First-principles data

compound	space group	case	functional	remark	highest zone-center phonon [cm⁻¹]	lab value
Sr2BiSb2	#71	-	MACE-MPA-0 (machine-learned potential)	without LO-TO splitting	119	-
Cs4OBrI	#107	-	r2SCAN+D3(BJ)-ATM	without LO-TO splitting	202	-
ordered MgS0.2Te0.8	#119	-	DFT-PBEsol	without LO-TO splitting	307	-
MgYIr2Ge2	#164	-	DFT-PBEsol	without LO-TO splitting	345	-
FrSr2F5	#139	-	DFT-PBEsol	without LO-TO splitting	353	-
ZnAlAsO	#29	-	DFT-PBEsol	without LO-TO splitting	619	-
ScSn2TaO6	#38	-	DFT-r2SCAN	without LO-TO splitting	749	-
ZnHfO3	#161	-	DFT-r2SCAN	without LO-TO splitting	758	-
lanthanum hafnate	#227	constrained to the Lu2Hf2O7 lattice	DFT-r2SCAN	without LO-TO splitting	860	unstrained La2Hf2O7 (pyrochlore, Fd-3m): highest zone-centre phonon = 755 cm⁻¹ (powder, highest Raman-active mode, F2g, Raman spectroscopy)
Sc2Au2CuAg	#139	-	DFT-HSE06	without LO-TO splitting	246	-
Al5N2As2Sb	#160	-	DFT-PBEsol	without LO-TO splitting	673	-
SrPt2ZnIn	#119	-	PET-OMAD-S (machine-learned potential)	without LO-TO splitting	172	-
ordered Na2AuP0.5As0.5	#38	-	DFT-PBEsol	without LO-TO splitting	328	-
RuPt	#123	-	HISS	without LO-TO splitting	220	-
ordered CuGa0.5Al0.5Se2	#82	+3.6% shear deformation between [110] and [001]	PET-OMAD-S (machine-learned potential)	without LO-TO splitting	344	-
rhombohedral perovskite lanthanum aluminate	-	ε_biax = -4.5% in the (0001) plane	DFT-PBEsol	without LO-TO splitting	846	-
Hg4Se3S	Amm2	at 2 GPa	DFT-r2SCAN	without LO-TO splitting	256	-
NbRuNiAl	#119	-	DFT-r2SCAN	without LO-TO splitting	339	-
ordered Sn0.1Si0.3Ge0.6	#8	-	GFN1-xTB (tight binding)	without LO-TO splitting	348	-
Ti2VGe2Si4	C222	-	MACE-MPA-0 (machine-learned potential)	without LO-TO splitting	369	-
NbAsS	#71	-	optB88-vdW	without LO-TO splitting	307	-
Ni5GeAl	#123	-	PET-OMat-S (machine-learned potential)	without LO-TO splitting	378	-
SrMoSe4	#88	-	DFT-PBEsol	without LO-TO splitting	349	-
Zr3N2	#166	uniaxial [1-100] strain of -1.2%	PET-MAD-S 1.6 (machine-learned potential)	without LO-TO splitting	468	-